Calculated properties

According to PET-OMat-S (machine-learned potential), HfCoNiSi2 (hafnium cobalt nickel silicide) [I-4m2] has a c44 of 96.30 GPa.
At the vdW-DF-cx level, BiPb2SbS6 [C2/m] shows an atomic volume of 26.1 Å^3/atom.
According to PBE+D3(BJ), a (100)-oriented surface of InGa2N3 (indium gallium nitride) [Cmc2_1] (5.0 Å film) has a valence band maximum below the vacuum level of 5.90 eV.
At the DFT (PBE) level, a neutral copper interstitial defect in Hf3ZrO8 (hafnium zirconium oxide) [I-42m] (24-atom cell) shows a total spin magnetic moment of the cell of 1 μ_B and a max. atomic spin moment ms of 0.100 μ_B.
According to PBE+SOC, substitutional germanium on the ruthenium site in Ta3Nb3Ru2C4 (tantalum niobium ruthenium carbide) [P-3m1] (25% Ge) has a near-Fermi-level density of states (DOS, window half-width ≈ 0.4 eV) of 0.534 states/eV per atom.
At the DFT (PBE) level, the Cu-Pt-Al compound Cu3PtAl12 [Im-3m] shows a ρ of 4.858 g/cm^3, an average nearest-neighbor distance ⟨dNN⟩ of 2.756 Å, a lattice parameter along the a axis of 7.857 Å, an avg. distance from Cu to its 12 NNs of 2.769 Å and an avg. distance from Pt to its 12 NNs of 2.803 Å.
At the PET-MAD-S 1.6+D3(BJ) (machine-learned potential) level, Mo2SSe2Te [P2_1/m] shows a polycrystalline shear modulus in the Voigt-Reuss-Hill approximation of 25.28 GPa, a Young's modulus (Voigt–Reuss–Hill average) of 61.06 GPa and a Voigt-Reuss-Hill Poisson ratio ν_VRH of 0.208.
According to optB88-vdW, substitutional lead on the indium site in InGaSe2 (indium gallium selenide) [P-6m2] (1 in 8) (remark: doubtful: it includes the strain energy of another functional's geometry) has an energy of substitution of 1.23 eV.